Calculated properties

| formula | symmetry | system | functional | computed band gap [eV] |
|---|---|---|---|---|
| magnesium cadmium zinc sulfide MgCd2Zn2S5 | Imm2, No. 44 | (100) face, film thickness 7.9 Å | r2SCAN | 2.45 |
| B2 Fe2 La3 N3 (100) | I4/mmm, No. 139 | film thickness 5.5 Å | r2SCAN+rVV10 | 0.00 |
| Cd3 S1 Se1 Te1 (100) | Imm2, No. 44 | film thickness 8.7 Å | HSE06@PBE | 1.88 |
| In4 S1 Se2 Te1 | P2/m, No. 10 | - | r2SCAN+D3(BJ) | 0.86 |
| MgTe2 (magnesium ditelluride) | Pnnm, No. 58 | (010) face, film thickness 17.6 Å | HSE06 | 1.37 |
| Ba-Pt-In compound Ba2Pt2In | C2/c, No. 15 | - | BEEF-vdW | 0.00 |
| Mn-Ga compound Mn3Ga4 | R-3m, No. 166 | (0001) face, film thickness 19.5 Å | PBEsol | 0.00 |
| La-Ir-Sn compound La6IrSn2 | P-62m, No. 189 | (10-10) face, film thickness 14.7 Å | HSE06 | 0.00 |